When one H2O molecule in InGaZnO$_{4}$ in non-crystalline form (lowest-energy site in one cell, centered 2.09 Å from the nearest atom of the pristine glass, shortest contact H–O 1.45 Å) is calculated with PBE0-D3(BJ) on r2SCAN+rVV10 geometries (remark: not checked against measurements; a learned potential made the glass; for the intact gas, which may also react with the glass), the incorporation energy relative to the isolated gas species (negative if bound) is -0.73 eV.
We ran r2SCAN on an O atom (bonded to 1 In and 2 Ga; 3.57 Å from the defect) at an O vacancy holding two H (charge 0; as two H on metals; the missing O was bonded to 1 In, 1 Ga and 2 Zn; nearest metals In at 1.9 Å, Ga at 2.0 Å, Zn at 2.1 Å, Zn at 2.2 Å and Zn at 3.6 Å) in non-crystalline In–Ga–Zn oxide with [In]:[Ga]:[Zn] = 2:1:1 (remark: not checked against measurements; a learned potential made the glass; with the core hole its sign may differ) and found that its O 1s binding energy shift without final-state effects, relative to the O average in the defect-free film is -0.50 eV and its initial-state oxygen 1s core-electron binding energy minus that of the same atom without the defect is -0.05 eV.
When Al(EtCp)(CH3)2 adsorbed on Al/Co-terminated CoAl(110) is calculated with r2SCAN+rVV10//rev-vdW-DF2 (remark: the same calculation in rev-vdW-DF2 missed its lab check on binding energies; some starts fell apart, so it may be short-lived; the slab's lower magnetic state isn't used), the adsorption Gibbs free energy ΔG$_{ads}$(T, p) at T = 200 °C and p = 10 Pa, harmonic approximation is -1.53 eV, the adsorption Gibbs free energy ΔG$_{ads}$(T, p) at T = 300 °C and p = 10 Pa, harmonic approximation is -1.18 eV and the adsorption Gibbs free energy ΔG$_{ads}$(T, p) at T = 400 °C and p = 10 Pa, harmonic approximation is -0.84 eV.
We ran HSE06 (relaxed in HSE06) on N on O's site in amorphous Ga-Zn oxide (Ga:Zn = 1:1) (at an O site originally bonded to Ga at 1.83 Å, Ga at 1.84 Å, Zn at 1.98 Å, Fermi level at the conduction band minimum, against ½N2 and ½O2) (remark: a learned potential made the glass; not checked against measurements, and a related check on crystals missed; one site in one model) and found that its E^f (q = +1) is 7.10 eV, its E^f (q = 0) is 4.52 eV and its E^f (q = -1) is 3.11 eV.
When the reaction CH3C* + O* → CH2C* + OH* on Ru(0001) is calculated with harmonic transition-state theory on RPBE//rev-vdW-DF2, the log10 of the forward rate coefficient in s⁻¹ per surface site at 200 °C, for unit coverages of the reactants is -4.6, the log10 of the forward rate coefficient in s⁻¹ per surface site at 300 °C, for unit coverages of the reactants is -1.7, the log10 of the forward rate coefficient in s⁻¹ per surface site at 400 °C, for unit coverages of the reactants is 0.4 and the log10 of the backward rate constant in site⁻¹ s⁻¹ at 300 °C and unit coverages is 5.2.
When perovskite BaZrO3 ((001) film at -2% biaxial strain, space group I4/mcm, pseudocubic axes a ≤ b) is calculated with LDA (remark: the same calculation in PBEsol on the r2SCAN+rVV10 structure missed its lab check), the optical dielectric constant along the a axis is 4.93, the optical dielectric constant along the b axis is 4.93 and the ε$_{∞}$ (E ∥ c) is 5.00.
When a shorted SrNbO$_{3}$(001)/PbZr$_{0.5}$Ti$_{0.5}$O$_{3}$(001)/SrNbO$_{3}$(001) MFM stack (tetragonal P4mm ferroelectric, SrO electrode termination) (17 cation planes thick, ending in (Zr,Ti)O2, ordered alloy, cubic perovskite SrNbO3 strained to fit the film, abrupt single-domain model) is calculated with PBEsol with a finer k-mesh on r2SCAN+rVV10 geometries (remark: the same calculation in HSE06 missed its lab check; sensitive to the k-mesh; carriers spilled into the film in r2SCAN+rVV10, so barriers and fields reflect a pinned band edge, not the interface), the conduction-band offset from the electrode Fermi level (P away from the interface) is 0.47 eV, the electron Schottky barrier height with polarization pointing toward the interface is -0.39 eV, the p-type SBH (polarization away from the interface) is 1.93 eV and the p-type Schottky barrier with polarisation pointing towards the interface is 2.79 eV.
We ran RPBE//rev-vdW-DF2 on adsorbed layer of N atoms on Ni(111) (in-plane cell area 0.85 nm²) (remark: not checked against measurements; at best metastable in rev-vdW-DF2; lies above a mixture of thinner and denser layers in rev-vdW-DF2) and found that its average formation energy per adsorbate at a coverage of 16.5 nm⁻², relative to gas-phase N$_{2}$ is 1.57 eV.